Simulation summary

When TcN (Im-3) is calculated with DFT-r2SCAN, the shear elastic modulus is 156 GPa and the Young's modulus E is 385 GPa.